Computed values

compound; symmetry; theory; crystallographic density D_x [g/cm^3]; average distance from each atom to its closest neighbor [angstrom]; lattice parameter a [angstrom]; lattice parameter b [angstrom]; c [angstrom]; lattice parameter β (conventional cell) [deg]
Ag₄S₅O; C2; DFT (r2SCAN); 5.174; 2.276; 11.73; 4.484; 9.392; 127.9